Calculated properties

- Ir2InPb (P4/mmm): MACE-MPA-0 (machine-learned potential) ΔHf 0.3 eV atom⁻¹
- LaPdSi (P-6m2, #187): PBEsol ΔHf -0.9 eV atom⁻¹